Simulation summary

With DFT (PBEsol), we obtain for a Co cluster with 3 atoms on θ-TaN(0001), the next N sites being fully occupied by NH (most stable three-dimensional or standing geometry) (remark: an idealized termination) a shortest Co-Co internuclear distance in the cluster of 2.19 Å, a shortest adsorbate–N(surface) distance of 1.90 Å, a cluster charge by Bader (QTAIM) partitioning of 0.76 e, a total Hirshfeld spin moment of the cluster of 5.5 μB and an adhesion energy from a single-point free-cluster reference at the supported geometry (positive if bound) of 4.98 eV.

Calculations on 4-atom cobalt cluster on the (111) surface of copper (most favorable lying-down configuration) with r²SCAN+rVV10 yield a shortest Co-Co internuclear distance in the cluster of 2.35 Å, a shortest adsorbate–Cu(surface) distance of 2.38 Å, a cluster charge by Bader (QTAIM) partitioning of 0.45 e, a total Hirshfeld spin moment of the cluster of 8.4 μB and an adhesion energy from a single-point free-cluster reference at the supported geometry (positive if bound) of 7.28 eV.